Simulation summary

## cubic CdS (space group F-43m), uniaxial [110] strain of +3%, laterally clamped
mTASK results
hole mass (harmonic mean over directions): 0.486 m_e
experimental value: unstrained CdS (wurtzite, P63mc): hole mass 0.8 m_e

## Ba<sub>3</sub>Mn<sub>2</sub>FeO<sub>9</sub> (space group P3m1), (0001) biaxial strain, ε<sub>∥</sub> = +1.5%, ε<sub>⊥</sub> = 0
r²SCAN results
mean distance to the nearest neighbour: 2.047 Å
shortest distance from Fe to its first shell of neighbours: 1.892 Å
longest distance from Fe to its first shell of neighbours: 2.189 Å

## Sr<sub>2</sub>BaAsPO<sub>8</sub> (space group R3m)
MACE-MPA-0 (machine-learned potential) results
elastic constant C44: 33.03 GPa
Poisson's ratio (Hill average): 0.312
longitudinal speed of sound in a polycrystal: 5.148 km/s
transverse speed of sound in a polycrystal: 2.693 km/s
elastic Debye temperature: 368.5 K

## ordered Ge<sub>0.5</sub>Sn<sub>0.5</sub>P<sub>0.5</sub>As<sub>0.5</sub> (space group I2<sub>1</sub>2<sub>1</sub>2<sub>1</sub>)
HSE12s results
calculated band gap: 0.00 eV